DFT results

hexagonal NaCd2 (#191) by phonons alone in r²SCAN, at 300 K => electron MFP at 300 K from r²SCAN 10.6 nm
tetragonal Mg5InSi (#123) by phonons alone in r²SCAN, at 300 K => electron MFP at 300 K from r²SCAN 11.7 nm